DFT results

At the HISS level, interstitial H near the interface of SiO2 on Si0.75Ge0.25(110) strained to Si (0.4 Å into the amorphous SiO2 from interface 1, bonded to 1 Si at charge +1, bonded to 1 Si at charge -1) (remark: one site in one model; one charge is only metastable; the same calculation in HSE06 missed its lab check) shows a +1/0 CTL relative to the Si₀.₇₅Ge₀.₂₅ VBM of 1.30 eV.